[DFT (r2SCAN)] CaPd4Bi [F-43m, cubic]: ħω_p (intraband, unscreened) = 3.64 eV, ħω of the lowest plasmon = 9.30 eV, plasmonic quality factor −ε1/ε2 at 633 nm = 0.30, αs (opaque sample) = 39 %, luminous transmittance T_lum for a 10 nm thin film = 27 %, average interband ε₂ between 800 and 2500 nm = 40
[DFT (r2SCAN)] Nb2Si2O8(SO4) [Cc, monoclinic]: incompressibility = 75 GPa
[DFT (r2SCAN)] Ba2AgAu4Sn3 [P-4m2, tetragonal]: ε1 at 633 nm = -0.66, imaginary part of the dielectric function at 633 nm = 21
[r²SCAN+rVV10 shifted to the HSE06 gap] NaCeTeSe [R3m, rhombohedral]: long-wavelength refractive index = 2.33, optical permittivity ε_opt = 5.43, n(589 nm) = 2.47, Δn(λ → ∞) = 0.119, Δn(589 nm) = 0.157, energy at which direct absorption first reaches 1 per micrometre = 2.44 eV
[DFT (r2SCAN)] Ba2Ag5In5 [Amm2]: ħω_p (intraband, unscreened) = 3.09 eV, minimum unscreened ħω_p over polarizations = 2.86 eV, ħω of the lowest plasmon = 9.47 eV, plasmonic quality factor −ε1/ε2 at 633 nm = 0.37, αs (opaque sample) = 38 %, luminous transmittance T_lum for a 10 nm thin film = 24 %
[r²SCAN+U] LiCrSnCl6 [P-31c]: conduction-band effective mass parallel to the ab plane = 2.9 m_0, electron effective mass along c = 1.7 m_0
[DFT (r2SCAN)] Mg2In3Sn4 [C2/m, monoclinic] (remark: metallic, and in good metals electrons carry most of the heat): B/G = 2.84, longitudinal acoustic velocity = 2.80 km/s, vt = 1.37 km/s, Debye velocity = 1.54 km/s, Debye temp. = 153 K, minimum lattice contribution to the thermal conductivity = 0.35 W/m·K
[DFT (r2SCAN)] Sr2YMnS5 [Cmc2_1, orthorhombic]: mh* along a = 1.8 m_0, hole mass along the b-axis = 4.8 m_0, hole mass parallel to the c-axis = 12 m_0
[r²SCAN+rVV10] RbK3ZnSb2 [P6_3/mmc, hexagonal], Mössbauer hyperfine parameters of 121Sb: antimony isomer shift referenced to InSb = 0.79 mm/s, electric quadrupole interaction parameter eQV_zz for antimony = -4.30 mm/s, main component Vzz of the EFG tensor at Sb = 9.81 ×10²¹ V/m², asymmetry parameter η of the Sb EFG tensor = 0.00
[DFT (r2SCAN)] LaBO3 [Pnma, orthorhombic]: slope of Eg versus pressure = 53.6 meV/GPa, theoretical volume deformation potential of the band gap aV = -5.83 eV, theoretical rate of change of the minimum vertical gap with the natural logarithm of volume = -6.09 eV, inverse volume compressibility = 109 GPa
[DFT (r2SCAN)] Ni4IrPt4 [I4/mmm, tetragonal]: local magnetic moment on Ni = 0.98 μ_B, local magnetic moment on Ir = 1.04 μ_B, local magnetic moment on Pt = 0.40 μ_B
[r²SCAN+rVV10] C8H18N2NiP2S2 [P2_1/c, monoclinic]: absolute value of the nuclear quadrupole coupling constant of nickel = 49.8 MHz, position of the highest-frequency peak in the nickel NQR spectrum = 25.3 MHz, main component Vzz of the EFG tensor at P = -6.55 ×10²¹ V/m², asymmetry parameter η of the P EFG tensor = 0.10, main component Vzz of the EFG tensor at S = 21.1 ×10²¹ V/m², asymmetry parameter η of the S EFG tensor = 0.05
[r²SCAN+rVV10] Cs3Ac2NpSe6 [C2/m]: avg. Bader charge (Cs) = 0.78 e, avg. Bader charge (Ac) = 2.00 e, avg. Bader charge (Np) = 1.82 e, avg. Bader charge (Se) = -1.36 e
[DFT (r2SCAN)] Sr2GdBiO6 [P2_1/c, monoclinic]: formation energy per atom = -2.63 eV atom⁻¹
[r²SCAN+rVV10] ordered Ba0.5Ca0.5Se [R-3m, rhombohedral]: incompressibility = 46 GPa
[r²SCAN+rVV10] Li3CeSc2Te6 [C2/m, monoclinic]: atomic volume = 27.4 A^3/atom
[DFT (r2SCAN)] La5RuIr2 [Cm, monoclinic]: theoretical band gap = 0.00 eV
[DFT (r2SCAN)] Sr2AgIn6 [P-3m1, trigonal]: NN Ag–In separation = 2.90 Å, NN Sr–In separation = 3.49 Å
[r²SCAN+U] Cu3Zn(P2O7)2 [P2_1/c, monoclinic]: 3d orbital population per Cu atom (occupied states) = 9.2, centroid of the occupied Cu 3d PDOS (E_VBM = 0) = -3.04 eV, 3d orbital population per Zn atom (occupied states) = 9.9, centroid of the occupied Zn 3d PDOS (E_VBM = 0) = -5.13 eV, 3p orbital population per P atom (occupied states) = 1.1, centroid of the occupied P 3p PDOS (E_VBM = 0) = -5.48 eV
[DFT (r2SCAN)] Sr2ZnGa4Ge3 [P-4m2]: ε2 at 0.5 eV excluding the intraband (Drude) term = 45, ε2 at 0.75 eV excluding the intraband (Drude) term = 28, ε2 at 1 eV excluding the intraband (Drude) term = 32, ε2 at 1.25 eV excluding the intraband (Drude) term = 27, ε2 at 1.5 eV excluding the intraband (Drude) term = 27, ε2 at 2 eV excluding the intraband (Drude) term = 27
[DFT (r2SCAN)] Cs3Au2O4 [C2, monoclinic]: electron density-of-states effective mass = 9.1 m_0, effective density of states for electrons at room temperature = 6.9e+20 cm⁻³, energy separation to the next conduction band = 0.36 eV, valence-band hole effective mass = 6.5 m_0, hole DOS mass mdh = 4.4 m_0, effective density of states for holes at room temperature = 2.3e+20 cm⁻³
[r²SCAN+U] LiMnO(AsO4) [P-1, triclinic]: elastic shear modulus = 69.0 GPa, elastic modulus (E) = 169 GPa, Poisson's ratio ν = 0.22, ρ = 4.35 g/cm3, inverse volume compressibility = 90.6 GPa, Ranganathan–Ostoja-Starzewski anisotropy index = 1.3
[r²SCAN+rVV10] ordered Ba0.25Sr0.25Ca0.5Se [P2/m, monoclinic]: absolute value of the nuclear quadrupole coupling constant of strontium = 9.79 MHz, position of the highest-frequency peak in the strontium NQR spectrum = 1.61 MHz
[DFT (r2SCAN)] MgNi5P [P4/mmm]: colour parameter L* = 82, CIE 1976 a* coordinate = 2, colour coordinate b* = 5, chroma C* = 5